Computed values

Crystal, Symmetry, Functional, Remark, Energy of mixing from Fe5Al3 and Ni5Al3 in the Cmmm structure [meV/atom]
Fe4NiAl3, "Cmmm, no. 65", HISS, doubtful: it includes the strain energy of another functional's geometry, 120.1